First-principles data

Task: estimate the r2SCAN result for Hf3N in No. 182.
Answer: electron-phonon resistivity at 300 K 70.0 micro-ohm cm

Q: What does r2SCAN give for Pd(SeO3)2 in No. 14 (at 600 K)?
A: The median mean free path of heat-carrying phonons is 36 nm, the median phonon group velocity (heat-carrying modes) is 2.7 km/s and the median phonon scattering time for heat-carrying modes is 12 ps.

Q: What does r2SCAN give for CaSc2TiO6 in No. 146 (at 600 K)?
A: The upper cut-off frequency enclosing 50% of the integrated spectral thermal conductivity κ(ω) for 100 nm grains is 88 cm^-1 and the upper cut-off frequency enclosing 90% of the integrated spectral thermal conductivity κ(ω) for 100 nm grains is 238 cm^-1.

Task: estimate the r2SCAN result for CrOSe in No. 12 (at 600 K).
Answer: median mean free path of heat-carrying phonons 44 nm, median phonon group velocity (heat-carrying modes) 3.0 km/s and median phonon scattering time for heat-carrying modes 15 ps

Q: What does r2SCAN+SOC give for electrons as charge carriers in MgPSe2S in No. 12?
A: The thermoelectric power at 900 K and a carrier density of 1e+18 cm⁻³ is -717 uV/K, the thermoelectric power at 900 K and a carrier density of 1e+19 cm⁻³ is -519 uV/K, the thermoelectric power at 900 K and a carrier density of 1e+20 cm⁻³ is -322 uV/K and the thermoelectric power at 900 K and a carrier density of 1e+21 cm⁻³ is -135 uV/K.

Q: What does r2SCAN+SOC give for p-type conduction in Ag2MgSnSe4 in No. 121 (remark: The undoped crystal's own electrons and holes change the coefficient by 10 μV/K or more up to 10¹⁸ per cm³ at 600 K and up to 10¹⁹ at 900 K, and the second set's often at heavier doping and lower temperature too. Those values, of which some even have their sign reversed, hang on the gap, and on giving electrons and holes the same relaxation time. r2SCAN usually makes a gap too narrow. HSE06 gives these bands a gap of 0.97 eV)?
A: The thermoelectric power at 600 K and a carrier density of 1e+18 cm⁻³ is 295 uV/K, the thermoelectric power at 600 K and a carrier density of 1e+19 cm⁻³ is 460 uV/K, the thermoelectric power at 600 K and a carrier density of 1e+20 cm⁻³ is 278 uV/K and the thermoelectric power at 600 K and a carrier density of 1e+21 cm⁻³ is 133 uV/K.

Q: What does r2SCAN give for LiAg3O2 in No. 72?
A: The Frohlich constant for electrons is 0.759, the conduction-band polaron binding energy is 38 meV, the polaron mass for electrons is 1.3 m₀, the Fröhlich polaron coupling constant for holes is 0.594, the hole polaron binding energy is 30 meV and the polaron effective mass mp* (holes) is 0.70 m₀.

Task: estimate the r2SCAN+rVV10 and r2SCAN result for MgCd4Se5 in No. 82.
Answer: elastic constant C16 6.7 GPa

Task: estimate the r2SCAN result for Sr6BiAl(BO3)6 in No. 148.
Answer: frequency-pressure slope of the highest phonon mode 6.6 cm-1/GPa, Grüneisen parameter of the highest-frequency mode 0.43, lowest Grüneisen parameter among modes from 50 cm-1 upward -0.1 and bulk modulus B 87 GPa

Q: What does r2SCAN+SOC give for Hg2SnSiP4 in No. 82 (remark: The undoped crystal's own electrons and holes change the coefficient by 10 μV/K or more up to 10¹⁸ per cm³ at 900 K, and the second set's often at heavier doping and lower temperature too. Those values hang on the gap, and on giving electrons and holes the same relaxation time. r2SCAN usually makes a gap too narrow. HSE06 gives these bands a gap of 1.17 eV)?
A: The intrinsic carrier conc. (T = 600 K) is 7.1e+15 cm⁻³ and the intrinsic carrier conc. (T = 900 K) is 2.1e+17 cm⁻³.

Q: What does HSE06+SOC give for electrons in BaGe2F6 in C2/c?
A: The maximum PF/τ at 300 K is 19 ×10¹⁰ W/(m K² s), the maximum PF/τ at 600 K is 28 ×10¹⁰ W/(m K² s) and the maximum PF/τ at 900 K is 32 ×10¹⁰ W/(m K² s).

Task: estimate the r2SCAN+rVV10 result for Ba2InSbO in No. 11 (at 300 K).
Answer: κph ∥ a 1.9 W/m·K, κL,b 3.1 W/m·K and κ_lat (c axis) 1.5 W/m·K

When Cu6Sn5 (η, P63/mmc) is measured, the thermal conductivity is 34.1 W/(m K) (298 K).
Q: What does r2SCAN give for Cu6Sn5 in C2/c (at 300 K) (remark: metallic, and in good metals electrons carry most of the heat; the lattice part leaves out scattering by electrons, so may be too high)?
A: The carrier thermal conductivity LσT at 300 K calculated with PBEsol is 65 W/m·K, the lattice component of thermal conductivity (κl) is 1.5 W/m·K, the lattice thermal conductivity κl in the absence of isotopic disorder is 1.5 W/m·K, the lattice contribution to the thermal conductivity with 100 nm grains is 1.2 W/m·K, the lattice thermal diffusivity is 0.66 mm²/s, the volumetric heat capacity at constant volume is 2.27 MJ/(m³ K) and the heat-capacity-weighted phonon–phonon linewidth in per cent of frequency is 3.5.

Task: estimate the r2SCAN+SOC result for p-type conduction in alpha-silver gallium oxide (remark: The undoped crystal's own electrons and holes change the coefficient by 10 μV/K or more up to 10¹⁸ per cm³ at 900 K, and the second set's often at heavier doping and lower temperature too. Those values hang on the gap, and on giving electrons and holes the same relaxation time. r2SCAN usually makes a gap too narrow. HSE06 gives these bands a gap of 2.01 eV).
Answer: thermoelectric power at 300 K and a carrier density of 1e+18 cm⁻³ 696 uV/K, thermoelectric power at 300 K and a carrier density of 1e+19 cm⁻³ 498 uV/K, thermoelectric power at 300 K and a carrier density of 1e+20 cm⁻³ 302 uV/K and thermoelectric power at 300 K and a carrier density of 1e+21 cm⁻³ 130 uV/K

Task: estimate the r2SCAN result for YAuO3 in No. 11 (remark: without LO-TO splitting).
Answer: ω_max(Γ) 653 cm^-1

Q: What does r2SCAN give for Na4MgSi2Se6 in C2?
A: The square root of the per-axis mean-square displacement (MSD) of Na at 298 K is 0.155 angstrom, the square root of the per-axis mean-square displacement (MSD) of Mg at 298 K is 0.123 angstrom, the square root of the per-axis mean-square displacement (MSD) of Si at 298 K is 0.097 angstrom and the square root of the per-axis mean-square displacement (MSD) of Se at 298 K is 0.112 angstrom.